{"compound": "CuTi5", "space_group": "#65", "method": "r²SCAN+rVV10", "cell volume per atom [A^3/atom]": 16}
{"compound": "AuScBaTe3", "space_group": "#11", "method": "GGA-PBEsol", "bulk modulus B [GPa]": 37}